We ran r2SCAN+SOC on Hf<sub>2</sub>VS<sub>2</sub>Se<sub>4</sub> [C2] and found that its net magnetization is 0.12 μB per atom.

We ran r2SCAN meta-GGA on Pb<sub>5</sub>SnFe<sub>6</sub> [Imm2] and found that its net magnetization is 1.32 μB per atom.

We ran DFT (PBEsol) on FeMn<sub>2</sub>Si<sub>3</sub> [Cmmm] and found that its net magnetization is 0.77 μB per atom.

We ran DFT (PBEsol) on RhCs<sub>2</sub>ClBr<sub>5</sub> [I4mm] and found that its net magnetization is 0.11 μB per atom.

We ran r2SCAN+rVV10 on monoclinic MnC2N2SeS [Cm] (remark: not the ground state) and found that its net magnetization is 0.71 μB per atom.

We ran mBEEF on ZnMn<sub>3</sub>C [Pm-3m] and found that its net magnetization is 2.01 μB per atom. In the lab, it shows a saturation moment per atom of 0.6 μB (perovskite).

When CrNi5 [Cmmm] (on the lattice of WNi5) is calculated with HSE06 hybrid DFT (remark: doubtful: the cell isn't fully relaxed), the net magnetization is 1.28 μB per atom.

When FeC2N2S2 [C2/m] (+1.5% uniaxial strain along [100]) is calculated with r2SCAN+rVV10 (remark: not the ground state), the net magnetization is 0.57 μB per atom.

When PdCoRuW [Pmmm] is calculated with r2SCAN+rVV10, the net magnetization is 0.33 μB per atom.

When ω-iron is calculated with r2SCAN+rVV10, the net magnetization is 2.82 μB per atom. In the lab, Fe (Im-3m) shows a saturation moment per atom of 2.216 μB (near 0 K).

When Dy2CuAu [Fm-3m] (+1.5% shear strain between [110] and [001]) is calculated with WC, the net magnetization is 2.37 μB per atom.

We ran r2SCAN meta-GGA on RuLu<sub>2</sub>LiO<sub>6</sub> [P2<sub>1</sub>/c] (-1.6% uniaxial deformation along [010]) and found that its net magnetization is 0.30 μB per atom.